First-principles data

crystal; case; functional; remark; average La nearest-neighbor distance [Å]; shortest La nearest-neighbor distance [Å]; longest first-neighbour distance around the lanthanum atom [Å]; off-centre displacement of lanthanum [Å]; mean NN distance dNN of the replaced atom (undoped host) [Å]
ZnO (P63mc) with La on 1.39% of the Zn sites (5.9×10²⁰ cm⁻³); periodic array of neutral dopants, at the undoped r2SCAN lattice, site symmetry 3m; r2SCAN; not checked against measurements; 2.262; 2.254; 2.286; 0.07; 1.973